First-principles data

tetragonal ordered Ba0.5Ca0.5NbO3 [P4/mmm] was studied in v2-sregTM, where its theoretical bandgap energy equals 0.00 eV.
rhombohedral CAl4Cl6O [R3m] was studied in r2SCAN+D3(BJ), where its theoretical bandgap energy equals 2.77 eV.
Within HSE03, rhombohedral Co2CrGaO6 [R3] (+1.6% (0001) biaxial strain) is found to have a theoretical bandgap energy of 2.53 eV.
hexagonal SnSe2 [P63/mmc] was studied in r2SCAN+rVV10, where its theoretical bandgap energy equals 0.00 eV. When SnSe2 (phase not stated) is measured, the band gap is 1.0 eV (indirect, bulk).
CoNi5Al2 [I4/mmm] (on the lattice of Ni5PtAl2) was studied in HSE06 hybrid DFT, where its theoretical bandgap energy equals 0.00 eV.
tetragonal ordered Ga0.5Al0.5Te [I4/mcm] was studied in HSE06 hybrid DFT, where its theoretical bandgap energy equals 0.78 eV.
Within GGA-PBEsol, B4 ZnO is found to have a theoretical bandgap energy of 0.68 eV. As measured, ZnO (P63mc) has a band gap of 3.37 eV (wurtzite).
monoclinic Ni3PdPt4Ga4 [Cm] (at the lattice parameters of Ni3PdPt4Sn4) was studied in r2SCAN meta-GGA, where its theoretical bandgap energy equals 0.00 eV.
Within N12-SX, monoclinic VSnIrS6 [Cm] is found to have a theoretical bandgap energy of 0.94 eV.
Within GGA-PBEsol, tetragonal CdPt5Pd2 [I4/mmm] is found to have a theoretical bandgap energy of 0.00 eV.
Within HSE06 hybrid DFT, K2NiF4-type Ca2SiO4 [I4/mmm] (at 4 GPa) is found to have a theoretical bandgap energy of 6.13 eV.
LaGaN2 [P3121] (-3.6% uniaxial strain along [0001], other dimensions held) was studied in DD-r2SCANH, where its theoretical bandgap energy equals 4.25 eV.